LiSi2N3 in Cmc21, #36, N vacancy (V_N), 4a (0, 0.23, 0.57), allowed μi giving the lowest defect ΔHf by r2SCAN with HSE06 band edges (remark: further charges may be stable) → formation energy with Fermi level in mid gap 2.19 eV
C9H21P in P-1, #2, N at the C position (N_C), crystallographic site 2i, (x, y, z) = (0.22, 0.33, 0.44) by DD-RSH-CAM → transition level above valence band (+1/0) 3.68 eV, transition level below conduction band (+1/0) 3.93 eV, transition level above valence band (0/-1) 4.23 eV, transition level below conduction band (0/-1) 3.38 eV
CaSiB2O6 in R-3, #148, B vacancy (V_B) by r2SCAN with HSE06 band edges → unpaired electrons (charge +3) 2, unpaired electrons (charge +2) 1, unpaired electrons (charge +1) 0.00, unpaired electrons (charge -1) 2, unpaired electrons (charge -2) 1, unpaired electrons (charge -3) 0.00
BiGd3O7 in P-1, #2, (010) surface, top layer 3 O, then Gd and, on the other side, top layer O, then O and 2 O by r²SCAN → mean surface energy 1.00 J/m², filled surface states above valence top 0.25 eV, empty surface states below conduction bottom 0.87 eV, mean tensile surface stress averaged over directions 1.8 N/m